First-principles data

Bromine at an interstitial site in fluorite calcium difluoride (in the lowest form on its migration path) was studied in PBEsol (remark: not checked against measurements), where its lowest principal value of the force dipole tensor at defect charge q = +1, Fermi level at the top of the valence band (positive when it dilates the crystal) equals 9.7 eV, its intermediate principal value of the elastic dipole tensor (positive = expansive) for charge state +1, Fermi level at the VBM equals 21.4 eV and its largest principal value of the elastic dipole tensor in charge state +1 with the Fermi level at the VBM (positive for lattice expansion) equals 23.3 eV. Within LDA, monoclinic P21/c ZrO2 with 12.5% cation-site Ga doping and 3.12% of O sites vacant for charge compensation (clamped to the polar phase's (111) plane at 0% biaxial strain, in its own lowest orientation, one quasi-random Zr28Ga4O62 cell) (remark: not checked against measurements; the polar phase is strongly distorted; the monoclinic phase is strongly distorted) is found to have an energy above the polar Pca2_1 film of 43.0 meV per formula unit. Within r2SCAN, an O atom (neighbours Ga at 1.89 Å (which has 4 O), Ga at 1.93 Å (4 O), Ga at 1.95 Å (4 O); 2.32 Å from the defect) at an O vacancy with one H 2.5 Å away (charge +1; as H on metal; the missing O was bonded to 3 Ga; the metals nearest to the vacant site are Ga at 1.8 Å, Ga at 2.2 Å, Ga at 2.3 Å, Zn at 2.8 Å and Ga at 3.1 Å) in amorphous In-Ga-Zn oxide (In:Ga:Zn = 1:4:1) (remark: not checked against measurements; a learned potential made the glass; without the cell's charged background, about 0.2 eV higher per unit of positive charge; with the core hole its sign may differ) is found to have an O 1s XPS binding energy shift (initial-state approximation) referenced to the mean of all O sites in the defect-free film of 0.73 eV and a ΔE_B(O 1s, initial state) with respect to the same site in the defect-free cell of 0.91 eV. Within harmonic transition-state theory on optB88-vdW//rev-vdW-DF2, the reaction Ti(CH3)Cl3* → Ti(CH2)Cl3* + H* on Si/Ti-terminated Ti5Si3(0001) (remark: the same calculation in rev-vdW-DF2 missed its lab check on barriers; the program warned about an electronic state; it probably has a faster way to split) is found to have a log10 k_f(200 °C) in s⁻¹ of 8.9, a log10 k_f(300 °C) in s⁻¹ of 9.5, a log10 k_f(400 °C) in s⁻¹ of 9.9, a base-10 logarithm of the per-site reverse rate constant in s⁻¹ at 300 °C and unit coverages of -1.8 and a log10 of the reactive sticking coefficient at 300 °C of 0.0. Within binary-encounter-Bethe (BEB) theory on G0W0 levels//ωB97X-D3(BJ), gaseous SiCl(OH)3 (name: chlorotrihydroxysilane) (remark: not checked against measurements) is found to have a k_iz (Maxwellian, T_e = 2 eV) of 1.1e-16 m³/s, a k_iz (Maxwellian, T_e = 3 eV) of 1.3e-15 m³/s, a k_iz (Maxwellian, T_e = 5 eV) of 1.1e-14 m³/s and a k_iz (Maxwellian, T_e = 10 eV) of 6.7e-14 m³/s. Within PBEsol ΔSCF on r2SCAN+rVV10 geometries, a C atom (in a molecule with no bond to the surface; bonded to 3 C and Ir) of intact adsorbed (1,3-cyclohexadiene)(methylcyclopentadienyl)iridium on α-cristobalite SiO2(101) with 4.9 single silanols per nm² (coverage 0.61 per nm²) (remark: not checked against measurements) is found to have a core-level C 1s binding-energy shift (relative to C bonded to 3 C and Ir in gaseous Ir(MeCp)(chd)) of -0.09 eV. the reaction of SiF3-OPO(OH)2 (phosphosilicate glass model cluster) with HF2⁻ in water to break the Si–O bond (3 further explicit waters, etchant at 1 mol/L, associative path) was studied in PBE0-D3(BJ)/SMD//B3LYP-D4 (remark: this method missed its lab check), where its relative Gibbs energy of the pre-reactive complex (25 °C, separated reactants as zero) equals -26.4 kJ/mol. Within r2SCAN ΔSCF, a defect pair of a silicon-on-gallium substitution and an indium-on-gallium substitution in α-gallium(III) nitride (charge +1, atom: In with 4 N at 2.10 to 2.15 Å, part of the defect) (remark: such values missed their lab check, which had only other elements) is found to have an In 3d BE shift referenced to the indium-on-gallium defect with charge 0 of 0.51 eV, an In 3d BE shift due to initial-state effects, relative to the In-on-Ga defect at q = 0 of 0.50 eV and a final-state contribution to the In 3d core-level shift relative to In on the Ga site in charge state 0 of 0.01 eV. the step H2O* → OH* + H* on DMPD-precovered Ru(10-15) (1.2 DMPD/nm²) (1.69 nm² cell, dmpd: 2,4-dimethylpentadienyl) was studied in RPBE//rev-vdW-DF2 (remark: not checked against measurements), where its reaction energy for separately adsorbed reactants and products equals -0.73 eV. Within G0W0@ωB97X-D3(BJ)//ωB97X-D3(BJ), gaseous CoCp(CO)(N2) (name: carbonyl(cyclopentadienyl)(dinitrogen)cobalt) (remark: not checked against measurements; a ground state's spin is unsure) is found to have a negative of the energy of occupied level 13 relative to vacuum, counted from the highest, degenerate levels grouped of 16.3 eV, a negative of the energy of occupied level 14 relative to vacuum, counted from the highest, degenerate levels grouped of 17.8 eV, a negative of the energy of occupied level 15 relative to vacuum, counted from the highest, degenerate levels grouped of 18.2 eV, a negative of the energy of occupied level 16 relative to vacuum, counted from the highest, degenerate levels grouped of 18.5 eV, a negative of the energy of occupied level 17 relative to vacuum, counted from the highest, degenerate levels grouped of 19.9 eV and a negative of the energy of occupied level 18 relative to vacuum, counted from the highest, degenerate levels grouped of 22.8 eV. Within HSE06, a Ga vacancy near the interface of SiO2 on GaN(1-100) (0.6 Å into the GaN from interface 2, at a site bonded to 3 N + 1 O) (remark: one site in one model; the carrier is trapped on other atoms nearby; this method missed its lab check) is found to have an a_iso (69Ga, atom with the most spin, q = +2) of 477.6 MHz. the gas-phase reaction Ru(OH)2Cl2 + H2O → Ru(OH)3Cl + HCl was studied in transition-state theory with Eckart tunneling on PW6B95-D3(BJ)//ωB97X-D3(BJ) (remark: the same calculation in ωB97M-V missed its lab check on rates; overstated, as the saddle lies below the reactants), where its log10 k at 100 °C (high-pressure limit, k in cm³ molecule⁻¹ s⁻¹) equals -14.0, its log10 k at 200 °C (high-pressure limit, k in cm³ molecule⁻¹ s⁻¹) equals -14.0, its log10 k at 300 °C (high-pressure limit, k in cm³ molecule⁻¹ s⁻¹) equals -13.9 and its log10 k at 400 °C (high-pressure limit, k in cm³ molecule⁻¹ s⁻¹) equals -13.8. Within r2SCAN-D4/SMD//B3LYP-D4, rupture of the Si–O bond of SiF3-OSiH3 (a molecular model of SiO2) by H2PO4⁻-assisted water attack in aqueous medium (3 further explicit waters, etchant at 1 mol/L, associative path) (remark: this method missed its lab check) is found to have a Gibbs free energy of the product complex relative to the separated reactants at 25 °C of -7.6 kJ/mol. Within r2SCAN with HSE06 band edges, a rhodium-on-aluminum substitution in AlGa3P4 in P-43m (an ordered alloy) (remark: a lower state may be missing) is found to have a ZPL of the conduction-band-to-defect transition (initial charge state +1) of 1.28 eV, a Franck–Condon relaxation energy on electron trapping by the +1 charge state of 0.24 eV, a mean phonon energy ħω for electron capture at q = +1 of 27 meV, a lower bound on the HR factor for electron capture at charge +1 of 8.9, a classical ΔE_b for nonradiative electron capture at charge +1 of 1.10 eV and a full width at half maximum of the emission band at 300 K for electron capture at charge +1 of 0.28 eV. Within DD-RSH-CAM, Pd on B's site in cubic BAs in F-43m is found to have an E_ZPL (hole capture, initial charge -1) of 1.18 eV. Within r2SCAN+rVV10, the band of the antisymmetric Si-N stretch of NH bonded to two Si (one mode per cell) on amorphous Si3N4 with 4.3 F and 4.3 NH per nm² (1.2 nm² cell) (remark: one small patch, and a learned potential made the glass) is found to have an avg. bond length (stretching bonds) of 1.685 Å, an interatomic force constant along the bond axis, from the Cartesian Hessian of 23.5 eV/Å² and a relative weight of the specified vibration in the band of 78 %. Within HSE06, a defect pair of a lithium-on-zinc substitution and gallium on the zinc site in InGaZnO4 (indium gallium zinc oxide) in P2/m (Ga and Zn ordered in rows, charge +1, spin 1/2, about C1 symmetry, nucleus: O with 1 Ga at 1.92 Å, 1 Li at 2.01 Å and 1 Zn at 2.04 Å, with the most spin) is found to have a ¹⁷O A-tensor eigenvalue of smallest magnitude of 76.0 MHz, a ¹⁷O HFC principal value A_ii (second largest in magnitude) of 77.6 MHz, a largest-magnitude principal value of the ¹⁷O hyperfine tensor of -304 MHz and a core-polarization contribution to the ¹⁷O isotropic hyperfine coupling constant of 108 MHz. 4H-SiC (P63mc) with Te on 1.56% of the C sites (7.6×10²⁰ cm⁻³) (periodic array of neutral dopants, site beside 4 Si (hexagonal), at the undoped r2SCAN lattice, site symmetry m, no spin-orbit coupling) was studied in r2SCAN (remark: not checked against measurements; another form is close in energy, and other methods may prefer it), where its ΔE of the lowest split CBM level (doped minus undoped) equals -0.926 eV, its unfolded spectral weight of the lowest component of the split conduction band minimum equals 13 %, its shift with doping of the next-to-lowest level of the split conduction band minimum (CBM) equals -0.112 eV, its Bloch spectral weight of the next-to-lowest level of the split CB edge equals 15 %, its doping-induced shift of the third-lowest CBM sublevel equals -0.022 eV and its spectral weight of the third-lowest split conduction-band-edge level equals 59 %. Within PBE0-D3(BJ)//ωB97X-D3(BJ), gas-phase Sn(N(CH3)2)4 + HCOOH → Sn(N(CH3)2)3(HCOO) + HN(CH3)2 is found to have a ΔH_rxn at 298 K of -60.1 kJ/mol. A defect pair of a missing oxygen atom and a sulfur-on-oxygen substitution in β-gallia in C2/m (on the O site with 3 Ga neighbours at a mean 1.91 Å and the O site with 4 Ga neighbours at a mean 2.01 Å, net spin 0 μB at charge +2 and 1 μB at charge +1, in a metastable form at charge +1) was studied in r2SCAN (remark: one charge is never the lowest (negative U); one charge would lose its carrier to a band; such energies were too low in their lab check), where its vertical electron photoionization energy of the defect in charge state +1 equals 0.69 eV. Within LAK on r2SCAN geometries, an O atom (bonded to 2 In and 1 Ga; 3.65 Å from the defect) at interstitial H (charge -1; as H on metal; nearest metals Zn at 1.6 Å, In at 1.9 Å, In at 3.0 Å, In at 3.4 Å and In at 3.5 Å) in amorphous In-Ga-Zn oxide (In:Ga:Zn = 3:1:1) (remark: such values missed their lab check; a learned potential made the glass; usually not the lowest form at this charge) is found to have a C_Q(¹⁷O) of 3.71 MHz. A defect pair of a nitrogen substitutional and an aluminum substitutional in diamond-cubic germanium in Fd-3m (at the measured lattice, charge -1, spin 1/2, about Cs symmetry, nucleus: Ge with 4 Ge at 2.45 Å, 6.22 Å from the atom with the most spin) was studied in r2SCAN on HSE06 geometries (remark: this charge is never the stable one; the isotropic part lacks core polarization), where its isotropic component of the germanium-73 hyperfine tensor equals -11.2 MHz and its uniaxial part (A∥ − A_iso)/2 of the Ge-73 hyperfine tensor equals -0.95 MHz. Within r2SCAN+rVV10//rev-vdW-DF2, AlH2(N(CH3)3) adsorbed on Al-terminated D023-ZrAl3(110) (remark: the same calculation in rev-vdW-DF2 missed its lab check) is found to have a formation energy taking Al(s), CH4(g), NH3(g) and H2(g) as the reference states of 1.20 eV. Within r2SCAN, a defect pair of a silicon-on-zirconium substitution and a scandium-on-zirconium substitution in monoclinic zirconium oxide (charge -1, C1 symmetry, local vibrational mode: the highest of 3) (remark: its lab check passed, but had no case like this) is found to have a harmonic vibrational wavenumber of 902 cm-1, a harmonic frequency with the defect's ²⁸Si replaced by ³⁰Si of 892 cm-1 and a harmonic vibrational frequency with ¹⁸O substituted for ¹⁶O at an O site 1.64 Å from the defect Si atom of 890 cm-1. the reaction Co(iPr-amd)2* → Co(iPr-amd)* + iPr-amd* on Si-terminated CoSi2(111) precovered with 6.1 H per nm² (1.49 nm² cell, iPr-amd: N,N'-diisopropylacetamidinate) was studied in optB88-vdW//rev-vdW-DF2 (remark: the same calculation in rev-vdW-DF2 missed its lab check on clean surfaces' barriers; the barrier may be far too high, as the path may not begin at the reactant's lowest pose; a lower path may have been missed), where its forward barrier E_a,fwd, referenced to the adsorbed reactant equals 0.72 eV. F on O's site next to P on Si's site in HfSiO4 in I41/amd (charge -4, C1 symmetry, local vibrational mode: the 3rd highest of 3, mostly of atoms other than the defect's P and F, in a phonon gap) was studied in RPBE at r2SCAN's lattice (remark: its lab check passed, but had no case like this; may lie within the host's longitudinal optical band), where its harmonic vibrational wavenumber equals 686 cm-1. A surface Al atom (bonded to 7 Al, and to C of the adsorbate; 0.4 Å above the adsorbate-free surface's top heavy atom) beside intact adsorbed hexafluoroacetylacetone (enol) on adsorbate-free Al (111) facet (coverage 0.91 per nm²) was studied in RPBE ΔSCF on r2SCAN+rVV10 geometries (remark: its lab check passed, but had no case like this), where its E_B(Al 2p3/2) (E_F = 0, calibrated to one experimental line) equals 72.79 eV and its aluminum 2p3/2 core-electron binding energy shift (ΔCEBE) from the same level in the substrate equals 0.14 eV. Within ωB97M-V/SMD//B3LYP-D4, the 2nd TS of Si-O scission in SiO2 wet etching (etchant HF, water solvent, cluster model Si(OH)3-OSi(OH)3) (2 further explicit waters, etchant at 1 mol/L, associative path; at this point: H transfer) is found to have a Si–O(leaving group) Wiberg bond index of 0.42, an IAO charge on the central Si atom of 1.92 e and a leaving O atom charge (IAO) of -0.93 e. Within r2SCAN on r2SCAN+rVV10 geometries, a C atom (in C5H12CuSi; bonded to H, C, Si and Cu) of the adsorbed product of the step O-H* + Cu(hfac)(vtms) → O-Cu(vtms)* + Hhfac (vtms = vinyltrimethylsilane) on hydroxylated monoclinic HfO2(-111), with 2.3 terminal OH and 2.3 bridging OH per nm² (coverage 0.76 per nm²) (remark: the product may have lower forms; less sure, as electrons probably drifted into a level that the hole pulls down) is found to have a C Bader charge (core-hole state, incl. hole charge) of -1.41 e and an increase in the adsorbate's Bader electron population with the core hole (an overestimate of the charge transfer) of 0.22. the gas-phase reaction MoCl3I2 + HI → MoCl2I3 + HCl was studied in ωB97M-V//ωB97X-D3(BJ), where its Eckart-barrier tunneling enhancement factor at the highest saddle point at 100 °C equals 1.2, its Eckart-barrier tunneling enhancement factor at the highest saddle point at 200 °C equals 1.1, its Eckart-barrier tunneling enhancement factor at the highest saddle point at 300 °C equals 1.1 and its Eckart-barrier tunneling enhancement factor at the highest saddle point at 400 °C equals 1.1. A strontium-on-zinc substitution in wurtzite zinc(II) oxide (neutral, 1e20 defects/cm³, averaged over directions) was studied in r2SCAN + T-matrix and Boltzmann transport (remark: this method missed its lab check), where its drop in κ_lat at T = 300 K equals 38 % and its 300 K thermal resistivity rise due to defects equals 13 m K/kW. Within r2SCAN, an H atom (of a hydroxyl; nearest O at 1.008 and 1.60 Å; its O has Ga at 1.84 Å (which has 4 O), Ga at 1.93 Å (5 O)) at interstitial H (charge +1; as a hydroxyl; nearest metals Ga at 2.3 Å, Ga at 2.5 Å, Ga at 2.5 Å, Ga at 2.7 Å and Zn at 2.8 Å) in amorphous gallium-zinc oxide (2:1 Ga:Zn) (remark: such values missed their lab check, which had only other elements; a learned potential made the glass; includes a lasting rearrangement of the glass) is found to have a quadrupolar coupling C_Q(²H) of 0.167 MHz and an electric-field-gradient (EFG) asymmetry η of 0.17.